B20 NiSi (P213), dilute Al solute; DFT-r2SCAN; heat of solution of Al -1.27 eV; heat of solution of Al at saturation -0.35 eV; change of volume by one atom of Al 0.7 Å³